Q: What does HSE06 give for the Ga_Al substitutional defect near the Al2O3/In0.5Ga0.5As(001) interface (cation-terminated In0.5Ga0.5As face) (2.0 Å into the amorphous Al2O3 from interface 2, the lower cation-terminated (001) face of In0.5Ga0.5As against Al2O3, at a site bonded to 4 O, Fermi level at the VBM of In0.5Ga0.5As, against α-Ga and fcc Al) (remark: one site in one model; includes a wider rearrangement of the stack; a hybrid's energy for a metal is a doubtful reference; not checked against measurements)?
A: The defect formation energy in charge state 0 is 2.43 eV.

Task: estimate the r2SCAN result for an O atom (bonded to 2 Ga and 1 Zn at 1.84 to 1.94 Å) (the 2nd highest in coupling of 3 such) in a-Ga-Zn-O (cation ratio Ga:Zn = 2:1) (defect-free, quenched sample 5) (remark: such values missed their lab check; a learned potential made the glass).
Answer: ¹⁷O NMR quadrupolar coupling parameter C_Q 4.68 MHz and electric-field-gradient (EFG) asymmetry η 0.34